Task: estimate the PBEsol result for ZnWO₃ (space group R3̄c, rhombohedral).
Answer: volume 10.5 Å³ per atom

Task: estimate the PBEsol result for In₂GaAl₃N₆ (space group Cm, monoclinic).
Answer: volume 12.1 Å³ per atom

Q: What does PBEsol give for zincochromite (zinc chromite) ((001)-plane biaxial strain: +2.4%) (remark: not the ground state)?
A: The largest spin moment on one atom is 2.396 μB, the energy relative to the unstrained cell is 9.087 meV/atom and the mean in-plane stress, positive in tension is 5.919 GPa.

Task: estimate the LDA result for HfTiBr₈ (space group P2, monoclinic) (fixed HfTiCl₈ cell).
Answer: calculated band gap 1.39 eV

Task: estimate the PBE result for LiAg₂Al (space group Fm3̄m, cubic).
Answer: elastic constant C44 55.68 GPa, Poisson's ratio (Hill average) 0.301, longitudinal speed of sound in a polycrystal 4.286 km/s, transverse speed of sound in a polycrystal 2.285 km/s and elastic Debye temperature 301.8 K

Task: estimate the rev-vdW-DF2 result for Sb₂STe₂ (space group Cm, monoclinic).
Answer: formation energy -0.14 eV per atom

Task: estimate the PBEsol result for Fe₃Ni (space group Pm3̄m, cubic) (fixed Fe₃Pt cell) (remark: doubtful).
Answer: mean Fermi velocity 2.487 10⁵ m/s

Task: estimate the SevenNet-0 (machine-learned potential) result for Nd2CuS4 (space group I4/mmm).
Answer: bulk modulus 95 GPa

Q: What does LDA give for Sr3SO6 (space group Cmcm) (at 2 GPa) (remark: doubtful)?
A: The hole mass (harmonic mean over directions) is 1.382 m_e.

Q: What does PET-OMAD-S (machine-learned potential) give for Ti₂Al₃C₄ (space group P6₃/mmc, hexagonal)?
A: The formation energy is -0.44 eV per atom.

Q: What does r²SCAN+D3(BJ) give for Ge₄S₇Se (space group P3m1, trigonal) ((0001)-plane biaxial strain: +1%)?
A: The calculated band gap is 0.18 eV.

Q: What does r2SCAN give for Sr2ZrPbO6 (space group Fm-3m) (remark: doubtful)?
A: The hole mass (harmonic mean over directions) is 1.294 m_e.

Task: estimate the r2SCAN result for LaCoO₂Se (space group Pmm2, orthorhombic).
Answer: density of states within about 0.2 eV of the Fermi level 0.447 states/eV per atom

Q: What does PET-OMat-S (machine-learned potential) give for RuNiCu (space group Fmm2, orthorhombic)?
A: The volume is 12.5 Å³ per atom.

Q: What does PBE give for LiPbP (space group P4₂/mmc, tetragonal)?
A: The lowest optical phonon at the zone centre (negative if imaginary) is -104.1 cm⁻¹.

Q: What does PBE give for YSc₂N₃ (space group P3̄m1, trigonal) ((0001)-plane biaxial strain: -2.4%)?
A: The strain normal to the (0001) plane is 1.072 %.

Task: estimate the PBEsol result for Al₄HfZrC₅ (space group R3m, rhombohedral).
Answer: density of states within about 0.4 eV of the Fermi level 0.157 states/eV per atom

Task: estimate the PBE result for Sc₃CoC₄ (space group Immm, orthorhombic).
Answer: density of states within about 0.2 eV of the Fermi level 0.386 states/eV per atom

Task: estimate the vdW-DF-C09 result for MgHg₃S₄ (space group Pm, monoclinic).
Answer: calculated smallest direct gap 0.427 eV

Task: estimate the WC result for indium monobismuthide (InBi) (space group P4/nmm, tetragonal).
Answer: bulk modulus 40 GPa

Task: estimate the GFN1-xTB (tight binding) result for TaW₂MoS₈ (space group P6̄m2, hexagonal) ((0001)-plane biaxial strain: +0.5%).
Answer: density of states within about 0.4 eV of the Fermi level 0.242 states/eV per atom, energy relative to the unstrained cell 0.593 meV/atom and mean in-plane stress, positive in tension 1.053 GPa

Task: estimate the PBE result for ScAl₂BN₄ (space group P3m1, trigonal) (fixed GaAl₂BN₄ cell).
Answer: hole mass (harmonic mean over directions) 0.885 m_e

Task: estimate the SevenNet-0+D3(BJ) (machine-learned potential) result for trigonal tellurium (-1% [11̄00] uniaxial strain) (remark: doubtful: this method may have relaxed the cell to another structure than the given one).
Answer: energy relative to the unstrained cell 0.057 meV/atom and uniaxial stress, positive in tension -0.053 GPa

Q: What does rev-vdW-DF2 give for SnMoS₂Se₂ (space group P2/m, monoclinic)?
A: The lattice constant a is 5.664 Å, the lattice constant b is 3.466 Å, the lattice constant c is 6.754 Å, the density is 5.476 g/cm³, the mean distance to the nearest neighbour is 2.509 Å and the β of the conventional cell is 92.81 °.

Task: estimate the PBEsol result for omega-columbium.
Answer: lattice constant a 4.822 Å, lattice constant c 2.650 Å, density 8.672 g/cm³, mean distance to the nearest neighbour 2.650 Å and shortest distance from Nb to another atom 2.650 Å
Measurements on Nb (cubic, Im-3m) find a density of 8.57 g/cm³ (298 K).

Q: What does PBE+D3(BJ) give for TaMoS₂Se₂ (space group P6̄m2, hexagonal) (ε_biax = +3% in the (0001) plane, all other strains zero)?
A: The energy relative to the unstrained cell is 23.79 meV/atom and the mean in-plane stress, positive in tension is 6.503 GPa.

Task: estimate the PBE result for Zr2Sn2S7Se (space group P3m1).
Answer: electron effective mass 0.60 electron masses

Q: What does PET-OMAD-S (machine-learned potential) give for Nb2C (space group P-3m1) (+2.25% shear strain between [11-20] and [0001])?
A: The energy relative to the unstrained cell is 0.765 meV/atom and the shear stress is 0.750 GPa.

Q: What does PBEsol give for ZnGaAlO₄ (space group Imma, orthorhombic) (ε_biax = +2.4% in the (001) plane, all other strains zero)?
A: The mean distance to the nearest neighbour is 1.962 Å, the shortest distance from Ga to its first shell of neighbours is 2.010 Å and the longest distance from Ga to its first shell of neighbours is 2.017 Å.

Q: What does SCAN give for Cs₄TlNbBr₁₂ (space group R3̄m, rhombohedral)?
A: The calculated band gap is 0.81 eV.

Task: estimate the optB88-vdW result for W2MoTi3Si3 (space group I4mm).
Answer: density of states within about 0.2 eV of the Fermi level 0.825 states/eV per atom

Task: estimate the PET-OMAD-S (machine-learned potential) result for Mg₅Se₂Te₃ (space group R3m, rhombohedral).
Answer: volume 30.3 Å³ per atom